DFT results

CdGa2SiO6 in R3
functional: GGA-PBEsol
volume per atom: 9.9 Å³/atom

MnPd2Li in Fm-3m
functional: GGA-PBEsol
volume per atom: 13.6 Å³/atom

GaAl₃Cd₂Te₈ in C2, no. 5
functional: r²SCAN
volume per atom: 33.0 Å³/atom

MnPdP in Pmmn, spins up-up-down-down
functional: GGA-PBEsol
volume per atom: 12.8 Å³/atom